Calculated properties

1. tetragonal Be₂CuGaS₄ (I4̄2m): LDA+U directionally averaged hole effective mass (harmonic mean) 0.455 mₑ
2. trigonal ZrNb₂CN₂ (P3̄m1), (101̄0)-oriented surface, slab thickness = 5.5 Å: DFT-r2SCAN work function Φ 4.16 eV
3. orthorhombic VCu₃O₆ (Cmc2₁), (100)-oriented surface, slab thickness = 7.9 Å: DFT-r2SCAN surface formation energy 0.52 J/m²
4. Mn5O8 (R-3m), P substituting for O (3-fold site), 1 in 16: DFT-PBEsol ΔE_sub 3.86 eV